DFT results

V_O with added H near the a-SiO2/a-InGaZnO4 interface (model 2), 1.2 Å from interface 1 on the amorphous InGaZnO4 side | r2SCAN (remark: one site in one model; the defect moves or rebonds away from this site; a lower state of another sort isn't counted; an unsure charge correction; a lower structure may be missing; the passivant doesn't stay bonded at the defect; its depth differs with its charge; not checked against measurements) | hydrogen binding energy with respect to interstitial H 5.0 Å into amorphous InGaZnO4 (positive = bound), Fermi level at the valence-band maximum of amorphous InGaZnO4: -0.01 eV | hydrogen binding energy with respect to interstitial H 5.0 Å into amorphous InGaZnO4 (positive = bound), Fermi level in the middle of the amorphous InGaZnO4 band gap: -0.01 eV | binding energy (positive if bound) relative to interstitial H 5.0 Å into the amorphous InGaZnO4, Fermi level at the CBM of amorphous InGaZnO4: -0.01 eV